Computed values

Calculations on BAs (F-43m) with C on 6.25% of the B sites (2.3×10²¹ cm⁻³) (periodic array of neutral dopants, at the undoped r2SCAN lattice, no spin-orbit coupling) with TASK on r²SCAN geometries (remark: not checked against measurements) yield a free electrons per dopant of 1.
Calculations on a neutral Al atom on Si's site in H:Si(001)-2×1 (simulation cell of area 2.36 nm²) with r²SCAN+rVV10 (remark: a state is metallic, and so sensitive to the k-mesh) yield a mean length of the Al atom's bonds to the host (in the second atomic layer) of 2.46 Å, a mean length of the Al atom's bonds to the host (in the fourth atomic layer (between the dimer rows)) of 2.44 Å and a mean length of the Al atom's bonds to the host (in the ninth atomic layer) of 2.42 Å.
Calculations on the homogeneous gas-phase ligand-transfer reaction VOCl3 + SiH3N(CH3)2 → VO(N(CH3)2)Cl2 + SiH3Cl with transition-state theory with Eckart tunneling on ωB97M-V//ωB97X-D3(BJ) (remark: not checked against measurements) yield a common logarithm of the high-pressure limiting rate coefficient in cm³ molecule⁻¹ s⁻¹ at 100 °C of -19.5, a common logarithm of the high-pressure limiting rate coefficient in cm³ molecule⁻¹ s⁻¹ at 200 °C of -18.8, a common logarithm of the high-pressure limiting rate coefficient in cm³ molecule⁻¹ s⁻¹ at 300 °C of -18.3 and a common logarithm of the high-pressure limiting rate coefficient in cm³ molecule⁻¹ s⁻¹ at 400 °C of -17.9.
With ωB97M-V//ωB97X-D3(BJ), we obtain for the gas-phase dissociation PdMe2(PMe3)⁺ (rearranged) → PdMe(PMe3)⁺ + CH3 (remark: not checked against measurements) an E_diss at 0 K of 2.34 eV.
With r²SCAN+rVV10, we obtain for a coherent, periodic (111) multilayer of perovskite-phase SrTiO3 and BaZrO3 (I-4 symmetry, alternating blocks of 1 and 1 cation planes, mechanically free) (remark: not checked against measurements; its symmetry isn't settled) an average bond length d_av of Ti of 1.969 angstrom, a min. Ti bond length of 1.968 angstrom, an effective coordination number (ECN) of titanium of 6, a greatest distance of any Ti atom from its ideal site of 0.00 angstrom and a greatest distance of any O atom from its ideal site of 0.19 angstrom.
Calculations on an ordered monolayer of the carboxylic acid C13H10O2 (R-COOH → RCOO* + H*, R = biphenyl-4-yl, H* on a surface anion) on bare wurtzite ZnO(10-10) (2.39 molecules per nm², 2 per cell) with rev-vdW-DF2 (remark: this kind of calculation missed its lab check) yield a monolayer thickness d between the uppermost atoms of the uncoated substrate and of the molecules, neglecting H of 6.7 angstrom.
With PBEsol on rescaled r²SCAN geometries, we obtain for decohesion at a (111) layer of titanium atoms substituting for cobalt in cobalt disilicide in Fm-3m (fluorite-type structure, 2.05 Ti per nm² (1 per 4 primitive surface cells), charge-neutral cell, cleaved between atomic planes 1.53 Å apart, Si-terminated on both sides) (remark: not checked against measurements) a segregation energy per Ti atom from the bulk to the relaxed fracture surface (negative for an embrittler) of -1.06 eV, a relative change in relaxed work of separation with respect to the pure crystal of -10.2 % and a relaxed cleavage energy (sum over both faces) of 3.07 J/m².
Calculations on the Y–H complex (Y(Ge)–H(i)) in α-quartz germania (charge 0, atom: O with 1 Ge at 1.71 Å and 1 Y at 2.07 Å, 2.1 Å from the defect) with HSE06 ΔSCF on r²SCAN geometries (remark: such values missed their lab check) yield a ΔBE(O 1s) vs. defect-free bulk of -1.57 eV.
With HSE06, we obtain for substitutional Ge on the Y site (Ge(Y)) in cubic yttria in Ia-3 (charge 0, spin 1/2, on the Y site with 6 O at a mean 2.28 Å, about C3 symmetry, nucleus: O with 1 Ge at 1.89 Å and 3 Y at 2.35 to 2.46 Å, 1.89 Å from the atom with the most spin, mean of 3 alike) (remark: this charge is never the stable one) an atomic p spin population ρ_p (PAW sphere) of 0.066 electrons.
With ωB97M-V/SMD//B3LYP-D4, we obtain for the first transition state in the aqueous cleavage of the Si-O bond of Si(OH)-O at a corner of the cube Si8O12, whose other corners bear H (a cluster model of SiO2) by water (helped by H3PO4) (3 further explicit waters, etchant at 1 mol/L, associative path; at this point: Si-O forms and 2 H transfers) a Si–O(leaving group) Wiberg bond index of 0.52, an IAO partial charge of the central Si of 1.87 e, an IAO-derived partial atomic charge on the O being displaced of -1.00 e and a Wiberg bond order (WBO) of the forming silicon–oxygen bond of 0.49.
With harmonic transition-state theory on optB88-vdW//rev-vdW-DF2, we obtain for the surface reaction SiH4(a) → SiH3(a) + H(a) on the Si termination of NbSi2(10-12) in the presence of 13.7 preadsorbed Si atoms per nm² (A = 1.53 nm²) (remark: the same calculation in rev-vdW-DF2 missed its lab check on clean surfaces' barriers; the layer has a lower arrangement that the search missed) a log10 of the rate constant of the forward reaction in s⁻¹ at 200 °C of 3.6, a log10 of the rate constant of the forward reaction in s⁻¹ at 300 °C of 4.9, a log10 of the rate constant of the forward reaction in s⁻¹ at 400 °C of 5.8, a log10 k_b (s⁻¹ per site, unit coverages) at 300 °C of -1.5 and a log10 of the reaction probability per incident gas molecule at 300 °C of -5.9.
With rev-vdW-DF2, we obtain for the reaction Cu(hfac)* → Cu* + hfac* on Al/Cu-terminated θ-CuAl2(101) (hfac: hexafluoroacetylacetonate) (remark: the saddle has no imaginary mode on a rigid slab; the surface itself rearranges; the barrier may be far too high, as the path may not begin at the reactant's lowest pose) a stretched Cu-O bond length in the TS geometry (bond breaking) of 2.44 angstrom, a net adsorbate charge at the transition state from Bader analysis of -2.02 e and a ΔZPE‡ (forward) of 0.01 eV.
With r²SCAN+rVV10, we obtain for the reaction O-H* + AlH3(NMe3) → O-AlH2(NMe3)* + H2 (first ligand exchange) on OH-terminated α-cristobalite SiO2(101) with 4.9 OH nm⁻² as single silanols (simulation cell of area 1.63 nm²) a difference in surface-normal dipole per cell, reacted surface without any gaseous product minus the step's starting surface (positive towards the vacuum) of 0.58 e Å.
Calculations on a C atom (in C8H20N2Si; bonded to 3 H and C; one of 6 alike) of reacted SiH2(NHtBu)2 (split into C8H20N2Si (on Ir) and 2 × H (on Ir)) on adsorbate-free Ir(111) (at a coverage of 0.63/nm²) with RPBE ΔSCF on r²SCAN+rVV10 geometries (remark: not checked against measurements; other products may be lower; the hole is probably overscreened in this small cell; a charge-transfer final state, so the main line may lie higher) yield a core-level C 1s binding-energy shift (relative to C bonded to 3 H and C in gaseous SiH2(NHtBu)2, after adding the adsorbate-free surface's work function) of 0.07 eV.
Calculations on Nb_4 on α-Al2O3(0001) with 15.3 μ-OH per nm² (hydroxylated surface) (lowest-energy structure found, unreacted with the surface) with HSE06+D3(BJ)//r²SCAN+rVV10 (remark: the same calculation in r2SCAN+rVV10 missed its lab check; may include a change of the surface itself; rests on an intact structure that is metastable against reacting with the surface) yield a per-atom dissociation energy of the supported cluster into isolated adatoms of 2.05 eV, a cohesive energy per atom of the adsorbed cluster, including its bonding to the surface, vs. free atoms (positive = bound) of 3.61 eV and a splitting energy into 2-atom + 2-atom adsorbed clusters of 3.12 eV.
Calculations on a hydroxyl's H at interstitial H (charge +1) in amorphous In-Ga oxide (In:Ga = 1:1) with LAK on r²SCAN geometries (remark: such values missed their lab check, which had only other elements; a learned potential made the glass; some sites include a lasting rearrangement of the glass) yield a magnitude of the ²H NQCC C_Q, 32-site average of 0.220 MHz, a lower end of the range of ²H C_Q magnitudes at 32 sites of 0.047 MHz, an upper end of the range of ²H C_Q magnitudes at 32 sites of 0.298 MHz, a ²H NQCC (C_Q) magnitude scatter (1σ, N = 32 sites) of 0.059 MHz, a ⟨abs(C_Q)⟩ of ²H over 5 sites whose O is bonded to 2 In of 0.251 MHz and an unsigned quadrupolar coupling C_Q of the ²H nucleus, average of the 9 sites where its oxygen atom has bonds to 2 In and 1 Ga of 0.207 MHz.
With transition-state theory with Eckart tunneling on CCSD(T)//ωB97X-D3(BJ), we obtain for the gas-phase protolysis TiCpCl2F + HF → TiCpClF2 + HCl (remark: the same calculation in ωB97M-V missed its lab check on rates; its basis overbinds saddles with such heavy atoms, so the barrier is probably too low) a common logarithm of the high-pressure limiting rate coefficient in cm³ molecule⁻¹ s⁻¹ at 100 °C of -18.7, a common logarithm of the high-pressure limiting rate coefficient in cm³ molecule⁻¹ s⁻¹ at 200 °C of -17.6, a common logarithm of the high-pressure limiting rate coefficient in cm³ molecule⁻¹ s⁻¹ at 300 °C of -16.9 and a common logarithm of the high-pressure limiting rate coefficient in cm³ molecule⁻¹ s⁻¹ at 400 °C of -16.3.
Calculations on an O atom (bonded to 3 In; 2.85 Å from the defect) at an O vacancy holding two H (charge +2; as one H on metal and a hydroxyl; the missing O was bonded to 4 In; nearest metals In at 2.0 Å, In at 2.3 Å, In at 2.4 Å, In at 2.9 Å and In at 4.0 Å) in amorphous In2O3 with r2SCAN (remark: such values missed their lab check; a learned potential made the glass; the sign means little, as η is near 1) yield a ¹⁷O QCC (C_Q) of 4.43 MHz and a quadrupolar asymmetry of 0.97.
Calculations on a metal with a share of the trapped electrons at interstitial H (charge -1; with two electrons trapped on metals) in amorphous GaZnO_x (Ga/Zn = 1/5) with HSE06 ΔSCF on r²SCAN geometries (remark: not checked against measurements; a learned potential made the glass; without the cell's charged background, about 0.2 eV higher per unit of positive charge; most sites may ionize in a larger cell; most sites include a lasting rearrangement of the glass; most sites are probably less stable than at charge +1) yield a Zn 2p binding energy minus its mean value in the defect-free film (averaged over 42 Zn sites) of -0.23 eV, a lowest Zn 2p binding energy shift among 42 Zn sites with respect to the Zn average in the defect-free film of -1.08 eV, a ΔBE(Zn 2p) relative to the Zn mean in the defect-free film (max of 42 Zn sites) of 0.61 eV, a mean Zn 2p core-level binding-energy shift over the 9 sites bonded to 2 O (relative to the Zn mean in the defect-free film) of -0.04 eV and a mean Zn 2p core-level binding-energy shift over the 33 sites bonded to 3 O (relative to the Zn mean in the defect-free film) of -0.28 eV.
Calculations on P(i) migration in titanium monosilicide in Pnma (along [010], the fastest diffusion direction) with r²SCAN + harmonic transition-state theory (remark: not checked against measurements; most of the impurity would be trapped at vacancies, so a measured diffusivity would be lower) yield a log₁₀ D (D in m²/s) at 100 °C of -26.2, a log₁₀ D (D in m²/s) at 400 °C of -17.5, a log₁₀ D (D in m²/s) at 800 °C of -13.5, an effective activation energy of diffusivity, −k_B d(ln D)/d(1/T), at 400 °C of 1.43 eV and a log10 of the diffusion pre-exponential factor D_0 (m²/s) at 400 °C of -6.8.
With PBEsol + non-self-consistent spin-orbit coupling on rescaled r²SCAN geometries, we obtain for a free-standing (0001) nanofilm (thickness 0.87 nm) of tantalum disilicide in P6_222 (thickness of 4 atomic planes) a Fermi-level DOS per atom of 0.640 states/(eV atom).
With LAK on r²SCAN geometries, we obtain for an O atom (bonded to 3 In; 3.62 Å from the defect) at an O vacancy (charge +2; the missing O was bonded to 2 In and 1 Ga; nearest metals Ga at 2.1 Å, In at 2.3 Å, In at 2.4 Å, In at 3.4 Å and In at 3.6 Å) in amorphous InGaO_x (In/Ga = 2/1) (remark: such values missed their lab check; a learned potential made the glass) a ¹⁷O QCC (C_Q) of 5.20 MHz.
Calculations on an O atom (bonded to H and C; donating an H bond to O) of intact adsorbed acetylacetone (enol) on diamond(100)-2×1, clean, symmetric-dimer model (at a coverage of 0.99/nm²) with PBEsol ΔSCF on r²SCAN+rVV10 geometries (remark: at best metastable, as a reacted form is lower) yield a BE(O 1s) relative to E_vac of the surface prior to adsorption (single-line experimental calibration) of 537.44 eV.
Calculations on a free-standing 1.09 nm thick (112) film of NbP in I41md (10 atomic layers, unlike faces with the top one Nb-terminated, with 3.4 Cl atoms/nm² adsorbed in an ordered layer on the top face, 300 K, current along [1-10]) with RPBE on rescaled r²SCAN geometries (remark: not checked against measurements; functionals differ widely on its moments) yield a ballistic conductance per width G/W at -0.2 eV relative to the Fermi level of 1.58 G₀/nm, a ballistic conductance per width G/W at -0.1 eV relative to the Fermi level of 1.82 G₀/nm, a ballistic conductance per width G/W at +0.1 eV relative to the Fermi level of 2.96 G₀/nm and a ballistic conductance per width G/W at +0.2 eV relative to the Fermi level of 3.77 G₀/nm.